DFT (PBEsol) run on Cs4Hg2TeS3 in Pm (remark: doubtful: the cell and its end members may not have kept one structure) finished: energy of mixing from Cs2HgS2 and Cs2HgTe2 in the Pbam structure = 9.083 meV/atom